[r2SCAN meta-GGA] K3Tc4O12 (P4/mmm), spin-orbit: if heavy: electrical resistivity due to phonon scattering at 300 K in the direction of highest conductivity (r²SCAN plus any spin-orbit coupling correction) = 7.05 μΩ·cm, resistivity anisotropy ρ_max/ρ_min (r2SCAN, with any spin-orbit correction) = 1.43, r2SCAN Ziman electron-phonon resistivity at 77 K, SOC-corrected where applicable = 0.37 μΩ·cm, d ln ρe-ph/dT at T = 300 K (r2SCAN, SOC-corrected where applicable) = 0.533 % per K, electron transport relaxation time τtr at 300 K (Drude model, r2SCAN, incl. any SOC correction) = 22.8 fs, plasma frequency (r2SCAN, with any SOC correction) = 4.94 eV
[r2SCAN meta-GGA] Ti5Si3B (P6_3/mcm), spin-orbit: if heavy: electrical resistivity due to phonon scattering at 300 K in the direction of highest conductivity (r²SCAN plus any spin-orbit coupling correction) = 47.33 μΩ·cm, resistivity anisotropy ρ_max/ρ_min (r2SCAN, with any spin-orbit correction) = 2.50, r2SCAN Ziman electron-phonon resistivity at 77 K, SOC-corrected where applicable = 9.55 μΩ·cm, d ln ρe-ph/dT at T = 300 K (r2SCAN, SOC-corrected where applicable) = 0.393 % per K, electron transport relaxation time τtr at 300 K (Drude model, r2SCAN, incl. any SOC correction) = 6.8 fs, plasma frequency (r2SCAN, with any SOC correction) = 3.03 eV
[r2SCAN meta-GGA] ZrBeB (P63/mmc), spin-orbit: if heavy: electrical resistivity due to phonon scattering at 300 K in the direction of highest conductivity (r²SCAN plus any spin-orbit coupling correction) = 13.72 μΩ·cm, resistivity anisotropy ρ_max/ρ_min (r2SCAN, with any spin-orbit correction) = 1.10, r2SCAN Ziman electron-phonon resistivity at 77 K, SOC-corrected where applicable = 1.01 μΩ·cm, phonon-limited temperature coefficient of resistivity α (300 K) = 0.464 % per K, electron transport relaxation time τtr at 300 K (Drude model, r2SCAN, incl. any SOC correction) = 11.0 fs, plasma frequency (r2SCAN, with any SOC correction) = 5.60 eV
[r2SCAN meta-GGA] Ba5YO6 (C2/m): electrical resistivity due to phonon scattering at 300 K in the direction of highest conductivity (r²SCAN plus any spin-orbit coupling correction) = 39.55 μΩ·cm
[r2SCAN meta-GGA] TiGeAs (P4/nmm), spin-orbit: if heavy: electrical resistivity due to phonon scattering at 300 K in the direction of highest conductivity (r²SCAN plus any spin-orbit coupling correction) = 17.20 μΩ·cm, resistivity anisotropy ρ_max/ρ_min (r2SCAN, with any spin-orbit correction) = 6.23, r2SCAN Ziman electron-phonon resistivity at 77 K, SOC-corrected where applicable = 3.14 μΩ·cm, d ln ρe-ph/dT at T = 300 K (r2SCAN, SOC-corrected where applicable) = 0.374 % per K, electron transport relaxation time τtr at 300 K (Drude model, r2SCAN, incl. any SOC correction) = 9.2 fs, plasma frequency (r2SCAN, with any SOC correction) = 4.71 eV
[r2SCAN meta-GGA] CaCu2Al (P6_3/mmc), spin-orbit: if heavy: electrical resistivity due to phonon scattering at 300 K in the direction of highest conductivity (r²SCAN plus any spin-orbit coupling correction) = 4.88 μΩ·cm, resistivity anisotropy ρ_max/ρ_min (r2SCAN, with any spin-orbit correction) = 4.93, r2SCAN Ziman electron-phonon resistivity at 77 K, SOC-corrected where applicable = 1.03 μΩ·cm, d ln ρe-ph/dT at T = 300 K (r2SCAN, SOC-corrected where applicable) = 0.366 % per K, electron transport relaxation time τtr at 300 K (Drude model, r2SCAN, incl. any SOC correction) = 17.5 fs, plasma frequency (r2SCAN, with any SOC correction) = 6.48 eV
[r2SCAN meta-GGA] MgRhIn (P-62m): electrical resistivity due to phonon scattering at 300 K in the direction of highest conductivity (r²SCAN plus any spin-orbit coupling correction) = 9.99 μΩ·cm
[r2SCAN meta-GGA] Ti5InGaC3 (R3m), spin-orbit: if heavy: electrical resistivity due to phonon scattering at 300 K in the direction of highest conductivity (r²SCAN plus any spin-orbit coupling correction) = 11.81 μΩ·cm, resistivity anisotropy ρ_max/ρ_min (r2SCAN, with any spin-orbit correction) = 10.33, r2SCAN Ziman electron-phonon resistivity at 77 K, SOC-corrected where applicable = 1.68 μΩ·cm, d ln ρe-ph/dT at T = 300 K (r2SCAN, SOC-corrected where applicable) = 0.430 % per K, electron transport relaxation time τtr at 300 K (Drude model, r2SCAN, incl. any SOC correction) = 25.3 fs, plasma frequency (r2SCAN, with any SOC correction) = 3.38 eV
[r2SCAN meta-GGA] YCuSi (P6_3/mmc), spin-orbit: if heavy: electrical resistivity due to phonon scattering at 300 K in the direction of highest conductivity (r²SCAN plus any spin-orbit coupling correction) = 37.00 μΩ·cm, resistivity anisotropy ρ_max/ρ_min (r2SCAN, with any spin-orbit correction) = 2.47, r2SCAN Ziman electron-phonon resistivity at 77 K, SOC-corrected where applicable = 6.23 μΩ·cm, d ln ρe-ph/dT at T = 300 K (r2SCAN, SOC-corrected where applicable) = 0.375 % per K, electron transport relaxation time τtr at 300 K (Drude model, r2SCAN, incl. any SOC correction) = 13.1 fs, plasma frequency (r2SCAN, with any SOC correction) = 2.84 eV
[r2SCAN meta-GGA] Ca2Cu3Zn14 (R-3m), spin-orbit: if heavy: electrical resistivity due to phonon scattering at 300 K in the direction of highest conductivity (r²SCAN plus any spin-orbit coupling correction) = 14.50 μΩ·cm, resistivity anisotropy ρ_max/ρ_min (r2SCAN, with any spin-orbit correction) = 1.19, r2SCAN Ziman electron-phonon resistivity at 77 K, SOC-corrected where applicable = 2.80 μΩ·cm, d ln ρe-ph/dT at T = 300 K (r2SCAN, SOC-corrected where applicable) = 0.355 % per K, electron transport relaxation time τtr at 300 K (Drude model, r2SCAN, incl. any SOC correction) = 12.1 fs, plasma frequency (r2SCAN, with any SOC correction) = 4.98 eV
[r2SCAN meta-GGA] ZrNiAl2 (Cmcm), spin-orbit: if heavy: electrical resistivity due to phonon scattering at 300 K in the direction of highest conductivity (r²SCAN plus any spin-orbit coupling correction) = 26.08 μΩ·cm, resistivity anisotropy ρ_max/ρ_min (r2SCAN, with any spin-orbit correction) = 1.11, phonon-limited electrical resistivity at 77 K from the Ziman formula = 3.86 μΩ·cm, d ln ρe-ph/dT at T = 300 K (r2SCAN, SOC-corrected where applicable) = 0.374 % per K, electron transport relaxation time τtr at 300 K (Drude model, r2SCAN, incl. any SOC correction) = 14.9 fs, plasma frequency (r2SCAN, with any SOC correction) = 3.44 eV
[r2SCAN meta-GGA] Rh3In3Ge4 (Im-3m), spin-orbit: if heavy: electrical resistivity due to phonon scattering at 300 K in the direction of highest conductivity (r²SCAN plus any spin-orbit coupling correction) = 33.91 μΩ·cm, resistivity anisotropy ρ_max/ρ_min (r2SCAN, with any spin-orbit correction) = 1.00, r2SCAN Ziman electron-phonon resistivity at 77 K, SOC-corrected where applicable = 5.87 μΩ·cm, d ln ρe-ph/dT at T = 300 K (r2SCAN, SOC-corrected where applicable) = 0.355 % per K, electron transport relaxation time τtr at 300 K (Drude model, r2SCAN, incl. any SOC correction) = 13.0 fs, unscreened plasma frequency ωp from the r²SCAN functional = 3.33 eV
[r2SCAN meta-GGA] Zr2BeB3 (P6/mmm), spin-orbit: if heavy: electrical resistivity due to phonon scattering at 300 K in the direction of highest conductivity (r²SCAN plus any spin-orbit coupling correction) = 10.20 μΩ·cm, resistivity anisotropy ρ_max/ρ_min (r2SCAN, with any spin-orbit correction) = 1.46, r2SCAN Ziman electron-phonon resistivity at 77 K, SOC-corrected where applicable = 0.67 μΩ·cm, phonon-limited temperature coefficient of resistivity α (300 K) = 0.495 % per K, electron transport relaxation time τtr at 300 K (Drude model, r2SCAN, incl. any SOC correction) = 18.5 fs, plasma frequency (r2SCAN, with any SOC correction) = 4.81 eV
[r2SCAN meta-GGA] LaRhC (P42/mmc), spin-orbit: if heavy: electrical resistivity due to phonon scattering at 300 K in the direction of highest conductivity (r²SCAN plus any spin-orbit coupling correction) = 11.48 μΩ·cm, resistivity anisotropy ρ_max/ρ_min (r2SCAN, with any spin-orbit correction) = 4.52, r2SCAN Ziman electron-phonon resistivity at 77 K, SOC-corrected where applicable = 2.55 μΩ·cm, phonon-limited temperature coefficient of resistivity α (300 K) = 0.403 % per K, electron transport relaxation time τtr at 300 K (Drude model, r2SCAN, incl. any SOC correction) = 15.0 fs, plasma frequency (r2SCAN, with any SOC correction) = 4.59 eV